Calculated properties

Q: What does r²SCAN give for Mn₄Fe₃Al (Immm)?
A: The first-step mass gain due to Mg uptake is 16.4 %.

Q: What does r²SCAN+rVV10 give for Y₃Zr₂N₄ (P3̄m1)?
A: The first-step mass gain due to Mg uptake is 2.2 %.